[PBEsol] body-centered cubic potassium: density = 0.918 g/cm³, mean distance to the nearest neighbour = 4.513 Å, lattice constant a = 5.211 Å, mean distance from the K site to its 8 nearest neighbours = 4.513 Å; vs lab value: density 0.86 g/cm³ (cubic, 293 K), a = 5.334 Å (bcc, 293 K)
[PET-MAD-S 1.6 (machine-learned potential)] TaW2Mo2 [#8]: bulk modulus = 203 GPa
[PBE] Sr2ZrGeO6 [#225] (remark: doubtful): hole mass (harmonic mean over directions) = 1.232 m_e
[PBE] zirconium silicate (ZrSiO4) [#141], -4.5% uniaxial strain along [110]: energy relative to the unstrained cell = 10.88 meV/atom, uniaxial stress, positive in tension = -6.665 GPa
[PBEsol] Cu2Ga2S3Se [#5]: mean electron effective mass = 0.09 m_e
[Stillinger-Weber (force field)] Cd2Zn2S3Se [#156]: shear modulus (Hill average) = 37.93 GPa, Young's modulus (Hill average) = 97.12 GPa, elastic constant C11 = 126.7 GPa, elastic constant C12 = 46.63 GPa, elastic constant C13 = 45.54 GPa, elastic constant C33 = 134.4 GPa
[PBEsol0] WMoS3Se [#156], +6.75% shear strain between [1-100] and [11-20]: calculated smallest direct gap = 2.959 eV
[PBE+D3(BJ)] Re4Se3Te5 [#6]: density of states within about 0.4 eV of the Fermi level = 0.507 states/eV per atom
[PET-OMat-S+D3(BJ) (machine-learned potential)] Sn2SiGeO8 [#47], +1% biaxial strain in the (001) plane, other dimensions held: energy relative to the unstrained cell = 3.846 meV/atom, mean in-plane stress, positive in tension = 5.627 GPa
[r²SCAN] Na13AgNi2O9 [#143]: calculated gap between filled and empty bands at the mesh's k-points, which can be wider than the band gap (0 if under 0.1 eV) = 0.48 eV
[PBE] MgSnO2 [#40]: formation energy = -1.82 eV/atom
[PBE] AuCuAl2 [#164]: lowest optical phonon at the zone centre (negative if imaginary) = 95.15 cm⁻¹
[LDA] Nb3Pb [#223], on the lattice of Nb3Al: calculated band gap = 0.00 eV; vs lab value: unstrained Nb3Pb (A15, Pm-3n): band gap 0 eV (a metal, no gap)
[PBEsol] Zn4ZrN2As2 [#123] (remark: doubtful): density of states within about 0.2 eV of the Fermi level = 0.124 states/eV per atom
[MACE-MPA-0 (machine-learned potential)] AlWCo4 [#216]: bulk modulus = 215 GPa
[PBE0@PBE] LaAlO3 [I4/mcm], +2% biaxial strain in the (001) plane: calculated band gap = 6.15 eV; vs lab value: unstrained LaAlO3 (perovskite, R-3c): band gap 5.6 eV
[PBEsol] TaP4 [P4/mmm]: formation energy = -0.28 eV/atom
[MS2] NbWS4, nanosheet, +3.6% biaxial strain in its plane: calculated band gap = 0.00 eV
[GFN1-xTB (tight binding)] Al3P2As [#44]: shear modulus (Hill average) = 35.36 GPa, Young's modulus (Hill average) = 90.69 GPa
[PBEsol] NbCo [#221] (remark: without LO-TO splitting): highest zone-center phonon frequency = 183 cm-1
[PBE] Li2Fe3TeO8 [P63mc], +2.25% biaxial strain in the (0001) plane, other dimensions held: spin polarisation near the Fermi level = -43.10 %, largest spin moment on one atom = 3.876 μB, mean in-plane stress, positive in tension = 5.035 GPa
[HSE06] In5GaAs6 [#8], +2.4% biaxial strain in the (001) plane (remark: doubtful: the gap is so narrow that the bands may be crossed or inverted): calculated band gap = 0.10 eV
[PBE] YBiIn2O6 [P-3m1] (remark: doubtful: it includes the strain energy of another functional's geometry): formation energy = -1.90 eV/atom
[MACE-MPA-0 (machine-learned potential)] Ga3PBiSb [#8]: volume = 27.2 Å³/atom